DFT results

## MgHf2Ga9 [P4/mmm, #123], Ta replacing Hf, 1 out of 8
PBEsol results
mean density of states in a window of roughly ±0.4 eV centred on EF: 0.390 states/eV per atom

## Ti4GeC2P [P-6m2, #187], neutral vacancy on the Ti sublattice (site 1 of 2), 32-atom supercell, referenced to the pure elements
BEEF-vdW results
remark: doubtful: it includes the strain energy of another functional's geometry
E_f: 5.4 eV

## Sr2AgGa [P4/mmm, #123], (110) facet, 10.8 Å thick
HSE06 results
workfunction: 2.7 eV

## BaHSI [P6_3mc, #186]
HSE06 results
a-axis lattice constant: 5.270 Å
unit-cell edge length c: 11.42 Å

## YSc2GaN [P4/mmm, #123], neutral interstitial B atom, 30 atoms per supercell
r²SCAN+D3(BJ)-ATM results
mean density of states in a window of roughly ±0.4 eV centred on EF: 0.403 states/eV per atom

## RuWO5 [Pmma, #51], (100) facet, 5.8 Å thick
HSE06 results
workfunction: 4.8 eV

## Mn2CuGe [P4/mmm, #123]
r²SCAN+rVV10 results
mean density of states in a window of roughly ±0.4 eV centred on EF: 0.619 states/eV per atom
electron spin polarization in an energy window around EF: -33.47 %
maximum local spin moment: 3.228 Bohr magnetons

## Sr2Pt2Pd2P3 [I-4m2, #119], (100) facet, 8.3 Å thick
HSE06 results
calculated VBM–CBM gap: 0.0 eV